We ran HSE06+D3 on a two-dimensional crystal of monoclinic WMoS2Se2 (C2/m, No. 12) (3 ML) (remark: doubtful) and found that its valence band maximum below the vacuum level is 5.13 eV.
We ran BEEF-vdW on the (110) surface of tetragonal Rh8Cu (I4/mmm, No. 139) (slab thickness = 5.6 Å) and found that its work function Φ is 5.19 eV.
When the (100) surface of orthorhombic InB4Sb5 (Imm2, No. 44) (slab thickness = 5.6 Å) is calculated with SevenNet-l3i5 (machine-learned potential), the surface energy σ is 0.38 J m-2.
When a neutral missing Cu atom (4-fold site) in tetragonal Sr2Cu3Se2O2 (I4/mmm, No. 139) (36-atom host supercell, chemical potentials taken from the elemental phases) is calculated with MACE-MPA-0 (machine-learned potential), the defect formation energy is 0.32 eV.
We ran DFT-PBEsol on the (100) surface of orthorhombic CaNi2P4 (Fddd, No. 70) (slab thickness = 5.1 Å) and found that its work function Φ is 4.39 eV.
When substitutional Fe on the Pt site (12-fold site) in monoclinic TiPt2CuAl2 (P2/m, No. 10) (1 out of 12) is calculated with DFT-r2SCAN, the average DOS within approximately ±0.4 eV of the Fermi level is 0.391 states/eV per atom, the spin polarization ratio near the Fermi energy is -10.03 % and the largest atomic spin magnetic moment is 2.904 μ_B.
We ran DFT-r2SCAN on substitutional Se on the N site in cubic Hf3Zn3N (Fd-3m, No. 227) (1 out of 4) and found that its average DOS within approximately ±0.4 eV of the Fermi level is 0.532 states/eV per atom.
When the (110) surface of inverse Heusler Mn2CoGe (F-43m, No. 216) (slab thickness = 6.0 Å) is calculated with MACE-MPA-0 (machine-learned potential), the surface energy σ is 1.69 J m-2.